DFT results

Within r2SCAN, the Σ3 (55-1)/(117)[1-10] asymmetric tilt grain boundary in fcc Cu (pulled along its normal at 0 K with the lateral lattice held, 53-site bicrystal 2.5 Å across at its narrowest with boundaries 13 Å apart, 450 eV cutoff, strain counted from the clean bicrystal's length) is found to have a most-elongated Cu-Cu bond distance at a strain of 0% of 2.73 Å and a radius of the largest cavity at a strain of 0%, from its centre to the nearest nucleus of 1.9 Å.